crystal & space group & theory & net magnetic moment μ [μB per atom] \\
\hline
ZrNiAuAl & P63mc & DFT-r2SCAN & 0.06 \\
Na3MnSc3Se8 & R-3m & DFT-r2SCAN & 0.00 \\
Mn$_4$Co$_3$Ni & I4/mmm & DFT-r2SCAN & 2.14 \\
Sr$_2$ScNi$_9$ & R$\bar{3}$m & DFT-r2SCAN & 0.22 \\
Fe3Rh12Ga & P4/mmm & DFT-r2SCAN & 0.24 \\
La$_8$Co$_3$Au$_2$ & C2/m & DFT-r2SCAN & 0.00 \\
Ti$_3$Zn & Pmmn & DFT-r2SCAN & 0.00 \\
Hf$_4$FeCo$_3$ & I4/mmm & DFT-r2SCAN & 0.39 \\
Fe$_3$GaC & R$\bar{3}$m & DFT-r2SCAN & 0.00 \\
TaCoPd$_2$ & Amm2 & DFT-r2SCAN & 0.00 \\
ZrTi2Al & Cmcm & DFT-r2SCAN & 0.00 \\
NbAu$_8$ & I4/mmm & DFT-r2SCAN & 0.00 \\
ordered FeGa$_{0.2}$Al$_{0.8}$ & P4/mmm & DFT-r2SCAN & 0.00 \\
BaEuInNbO$_6$ & F$\bar{4}$3m & DFT-r2SCAN & 0.70 \\
NaPuCl4 & P4/mmm & r2SCAN+rVV10 & 0.83 \\
Ag$_2$CuF$_4$ & Cmmm & DFT-r2SCAN & 0.00 \\
NaCa$_2$RuO$_6$ & P2$_1$/c & DFT-r2SCAN & 0.10 \\
MoCr$_2$Ga & Ama2 & DFT-r2SCAN & 0.00 \\
Yb$_3$H$_8$ & P$\bar{3}$1m & DFT-r2SCAN & 0.02 \\
Cl$_{6}$CsKNp & P$\bar{3}$1c & r2SCAN+rVV10 & 0.33 \\
LiNiInF$_6$ & P4$_2$nm & r2SCAN+U & 0.00 \\
CeScBr$_6$ & P$\bar{3}$1m & r2SCAN+rVV10 & 0.12 \\
Cs$_2$AgFe$_3$F$_{12}$ & P$\bar{1}$ & r2SCAN+U & 0.28 \\
Sr2TiNbO6 & C2/m & r2SCAN+U & 0.05 \\
SrCe$_2$Se$_2$F$_4$ & I4/mmm & DFT-r2SCAN & 0.00 \\
ordered Rb$_{1.5}$Li$_{0.5}$CoBr$_4$ & P$\bar{3}$m1 & r2SCAN+U+rVV10 & 0.00 \\
V$_3$O$_2$F$_6$ & P$\bar{1}$ & r2SCAN+U & 0.45 \\
AmPN$_3$ & C222$_1$ & DFT-r2SCAN & 1.00 \\
TaWSe$_4$ & P$\bar{6}$m2 & r2SCAN+rVV10 & 0.12 \\
Sr$_2$MnNbO$_6$ & I4/m & r2SCAN+U & 0.00 \\
Rb$_2$USb$_2$S$_6$ & C2/m & r2SCAN+rVV10 & 0.00 \\
Rb$_2$CrU$_2$Se$_6$ & C2/m & r2SCAN+rVV10 & 0.73 \\